DFT results

compound  space group  method  remark  reciprocal of the direction-averaged inverse hole effective mass [m_0]
KZrNO5  C2/c  DFT-r2SCAN  doubtful  2.287
LaPdSb  F-43m  r2SCAN+SOC  -  0.166